Compound; Symmetry; Theory; Result
Hf5Pd2; I4/mmm, No. 139; PET-OMat-S (machine-learned potential); formation energy -0.32 eV/atom
AlLa2Li3Sn4; P-4m2, No. 115; r2SCAN; theoretical band gap 0.00 eV